| Compound | Space group | Case | measured | Theory | Remark | Result |
|---|---|---|---|---|---|---|
| TaHf2C2N | #107 | - | - | PBEsol | - | volumetric mass density 13.85 g/cc; mean nearest-neighbour distance 2.237 angstrom; a 3.185 angstrom; c 13.62 angstrom; mean bond length between the Ta site and its 6 nearest neighbours 2.251 angstrom |
| AlGa3P3Sb | #38 | - | - | r2SCAN | - | volumetric mass density 4.179 g/cc; mean nearest-neighbour distance 2.402 angstrom; a 3.980 angstrom; lattice constant b 7.979 angstrom; c 11.28 angstrom; mean bond length between the Sb site and its 4 nearest neighbours 2.558 angstrom |
| SnHf3 | #194 | - | - | r2SCAN | - | volumetric mass density 12.65 g/cc; mean nearest-neighbour distance 3.115 angstrom; a 6.247 angstrom; c 5.083 angstrom; mean bond length between the Hf site and its 12 nearest neighbours 3.119 angstrom |
| CuGeBi | P3m1 | - | - | PBEsol | - | volumetric mass density 9.168 g/cc; mean nearest-neighbour distance 2.540 angstrom; a 4.042 angstrom; mean bond length between the Cu site and its 6 nearest neighbours 2.606 angstrom |
| LaLiNCl | #160 | - | - | PBEsol | - | volumetric mass density 4.154 g/cc; mean nearest-neighbour distance 2.148 angstrom; a 3.782 angstrom; c 18.91 angstrom; mean bond length between the Cl site and its 3 nearest neighbours 2.464 angstrom |
| Sc6SiGeC2 | Fm-3m | -1.6% biaxial strain in the (001) plane | - | r2SCAN | - | volumetric mass density 3.885 g/cc; mean nearest-neighbour distance 2.367 angstrom; shortest Si–neighbor distance in the first coordination shell 3.079 angstrom; longest Si–X distance (X = first-shell neighbor) 3.112 angstrom; out-of-plane strain ε⊥ for the (001) orientation 0.467 % |
| GaSb | R-3m | - | GaSb (sphalerite, F-43m): density = 5.619 g/cm³ | r2SCAN | - | volumetric mass density 5.465 g/cc; mean nearest-neighbour distance 2.566 angstrom; a 4.344 angstrom; c 21.36 angstrom; shortest distance between gallium and a neighbouring atom 2.463 angstrom |
| Cu4ZrLi | #216 | - | - | r2SCAN | - | volumetric mass density 7.077 g/cc; mean nearest-neighbour distance 2.573 angstrom; a 6.915 angstrom; mean bond length between the Li site and its 16 nearest neighbours 2.897 angstrom |
| BeNa2GeSe3S | #1 | - | - | r2SCAN | - | volumetric mass density 3.538 g/cc; mean nearest-neighbour distance 2.342 angstrom; average distance from Se to its 2 nearest neighbors 2.306 angstrom; average distance from S to its 2 nearest neighbors 2.163 angstrom |
| Mg2ZnCd2S5 | Imm2 | - | - | r2SCAN | - | volumetric mass density 3.599 g/cc; mean nearest-neighbour distance 2.423 angstrom; a 4.013 angstrom; lattice constant b 20.09 angstrom; c 5.714 angstrom; average distance from Zn to its 4 nearest neighbors 2.357 angstrom |
| L12 CoNi3 | - | - | - | r2SCAN | doubtful: the cells may be in different spin or electronic states, so their differences needn't come from the stated change | volumetric mass density 9.194 g/cc; mean nearest-neighbour distance 2.467 angstrom; shortest Co–neighbor distance in the first coordination shell 2.467 angstrom |
| GaCuC4P2N2 | #35 | - | - | r2SCAN | - | volumetric mass density 1.889 g/cc; mean nearest-neighbour distance 1.464 angstrom; a 8.277 angstrom; lattice constant b 9.572 angstrom; c 6.019 angstrom; mean nearest-neighbor distance dNN(N) 1.153 angstrom |
| PbZnLi2O4 | #121 | - | - | HSE06 | - | volumetric mass density 5.917 g/cc; mean nearest-neighbour distance 1.990 angstrom; a 4.701 angstrom; c 8.903 angstrom; mean bond length between the Zn site and its 4 nearest neighbours 1.981 angstrom |
| Pd6ScSb | #123 | - | - | r2SCAN | - | volumetric mass density 10.51 g/cc; mean nearest-neighbour distance 2.794 angstrom; a 5.625 angstrom; c 4.023 angstrom; mean bond length between the Sc site and its 12 nearest neighbours 2.811 angstrom |
| Rb3LuBr6 | R-3 | - | - | r2SCAN | - | volumetric mass density 3.756 g/cc; mean nearest-neighbour distance 2.953 angstrom; a 8.497 angstrom; c 19.32 angstrom; mean bond length between the Lu site and its 6 nearest neighbours 2.749 angstrom |
| GaRhLa2 | #123 | - | - | r2SCAN | - | volumetric mass density 7.552 g/cc; mean nearest-neighbour distance 3.152 angstrom; a 3.737 angstrom; c 7.094 angstrom; mean bond length between the Rh site and its 8 nearest neighbours 3.121 angstrom |
| K2InScS4 | P-3m1 | - | - | r2SCAN | - | volumetric mass density 3.235 g/cc; mean nearest-neighbour distance 2.767 angstrom; a 3.857 angstrom; c 14.60 angstrom; mean bond length between the K site and its 6 nearest neighbours 3.153 angstrom |
| ZnB2O4 | Cccm | - | ZnB2O4 (phase not stated): density = 4.2 g/cm³ (single crystal) | r2SCAN | - | volumetric mass density 4.345 g/cc; mean nearest-neighbour distance 1.581 angstrom; a 4.036 angstrom; lattice constant b 7.572 angstrom; c 7.552 angstrom; mean bond length between the Zn site and its 8 nearest neighbours 2.280 angstrom |
| RbSe | #71 | - | - | r2SCAN | - | volumetric mass density 3.216 g/cc; mean nearest-neighbour distance 2.950 angstrom; a 5.210 angstrom; lattice constant b 7.077 angstrom; c 9.212 angstrom; mean bond length between the Rb site and its 11 nearest neighbours 3.884 angstrom |
| CuCa | #221 | - | CuCa (α, Pnma): density = 3.52 g/cm³ (X-ray diffraction) | r2SCAN | - | volumetric mass density 3.904 g/cc; mean nearest-neighbour distance 3.059 angstrom; a 3.532 angstrom; mean bond length between the Cu site and its 8 nearest neighbours 3.059 angstrom |
| IrPTe | P213 | - | - | r2SCAN | - | volumetric mass density 10.45 g/cc; mean nearest-neighbour distance 2.451 angstrom; a 6.063 angstrom; mean bond length between the P site and its 4 nearest neighbours 2.443 angstrom |
| ZnMnCl2 | #12 | - | - | PBEsol | - | volumetric mass density 3.276 g/cc; mean nearest-neighbour distance 2.741 angstrom; a 6.070 angstrom; lattice constant b 3.531 angstrom; conventional-cell β 102.6 degrees; mean bond length between the Zn site and its 12 nearest neighbours 3.608 angstrom |
| NbZrC | #160 | - | - | PBEsol | - | volumetric mass density 7.150 g/cc; mean nearest-neighbour distance 2.204 angstrom; a 3.211 angstrom; c 15.30 angstrom; mean bond length between the Zr site and its 3 nearest neighbours 2.279 angstrom |
| TaHfMoC3 | #44 | - | - | r2SCAN | - | volumetric mass density 12.09 g/cc; mean nearest-neighbour distance 2.224 angstrom; a 3.165 angstrom; lattice constant b 4.488 angstrom; c 9.499 angstrom; mean bond length between the Mo site and its 6 nearest neighbours 2.243 angstrom |